zinc-blende GaP (#216), molybdenum atom occupying a gallium lattice site (Mo_Ga), charge +1, 2 unpaired electrons by r²SCAN => molybdenum–phosphorus distance for the 4 closest phosphorus neighbors 2.37 Å, Mo–P stretching force constant for the 4 nearest P neighbors 9.5 eV/Å²
amorphous Al2O3 film surface with an areal OH density of 7.2/nm², bis(ethylcyclopentadienyl)ruthenium adsorbed on a full inhibitor layer of butylphosphonic acid (bound by BuPO3H2 + OH* → PC4H10O3* + H2O; 5.4 per nm²), less one molecule per cell,, 1.11 nm² cell by transition-state theory on HSE06-D3(BJ)//r2SCAN+rVV10 (remark: not checked against measurements; one patch of a glass that a learned potential made; the reference layer relaxed to a lower form; the slab has a lower form; with estimated vibrations) => Arrhenius activation energy E_a,des for desorption of the intact molecule, T = 250 °C 0.70 eV, log10 k_des (k_des in s⁻¹) for desorption of the intact molecule at 150 °C 9.9, log10 k_des (k_des in s⁻¹) for desorption of the intact molecule at 250 °C 11.5, log10 k_des (k_des in s⁻¹) for desorption of the intact molecule at 350 °C 12.6
B2 NiAl (Pm-3m), Fe on Al's site by RPBE (remark: not checked against measurements) => principal value of the isotropic elastic dipole tensor, P (positive = expansive) -0.7 eV
o-HfO2 (Pca2₁, polar), (111) film at 0% biaxial strain by HSE06 on r2SCAN+rVV10 geometries (remark: not checked against measurements) => calculated bandgap energy 6.15 eV